Calculated properties

cubic barium telluride (Ba4Te3) in Pm-3m, cubic / r2SCAN+rVV10 / particle elongation (Gibbs–Wulff construction): 1 / flatness of the equilibrium crystal shape: 1 / area-averaged γ of the equilibrium crystal shape (ECS): 0.36 J m⁻² / energy of formation of a 5 nm nanocrystal: -1.586 eV per atom
trigonal Li4Bi3SbSe8 in P3m1, trigonal / r2SCAN+rVV10 / formation enthalpy: -0.78 eV per atom
orthorhombic sodium vanadium oxide (Na2VO3) in Cmc2_1, orthorhombic / r2SCAN meta-GGA / formation enthalpy: -2.31 eV per atom
Tl3ReO5 in P21 / r2SCAN meta-GGA / crystal density: 7.34 g/cm^3 / formation energy ΔEcp relative to the most competing phases: 58 meV atom⁻¹ / cohesive energy (E_coh): 4.40 eV per atom
cubic iridium beryllium silicide (Ir2BeSi) in Fm-3m, cubic / r2SCAN meta-GGA / crystal density: 14.80 g/cm^3 / formation energy ΔEcp relative to the most competing phases: 63 meV atom⁻¹ / cohesive energy (E_coh): 6.36 eV per atom / total density of states (TDOS) at EF: 0.27 per eV per atom
NiZnAs in F-43m / r2SCAN+rVV10 / net magnetization: 0.00 μB/atom
Li2SiS3 in Cmc21 / r2SCAN+rVV10 / crystal density: 1.98 g/cm^3 / formation energy ΔEcp relative to the most competing phases: -14 meV atom⁻¹ / cohesive energy (E_coh): 4.09 eV per atom; vs expt.: density 1.97 g/cm³ (equilibrium orthorhombic, calculated from lattice parameters)
triclinic PtSnSbS4Cl3 in P-1, triclinic, Ca on the Sb site / the study of a defect (r2SCAN+rVV10, against HSE06's band edges) / energy of formation of the defect with the Fermi energy at the gap centre, in the growth limit that favours it: 0.68 eV
hexagonal vanadium diboride, temperature: 1600 / PET-MAD corrected by r2SCAN / spread in axial thermal expansivity (largest minus smallest) from 300 to 1600 K, by molecular dynamics with an interatomic potential corrected by density functional theory: 7.0 ppm/°C
Ag2Al2Sn3GeS8 in P21 / r2SCAN+rVV10 / net magnetization: 0.00 μB/atom
triclinic Y6Mg3O2N2Se6F2(1-22) slab in P-1, triclinic / r2SCAN meta-GGA (remark: on (1−22), with the saddle 0.91 eV below the gas) / DFT-r2SCAN reaction barrier for H2O dissociation starting from the free molecule and clean surface: 0.00 eV
orthorhombic magnesium titanium oxide (Mg6TiO8) in Cmcm, orthorhombic / r2SCAN meta-GGA / calculated direct band gap: 4.04 eV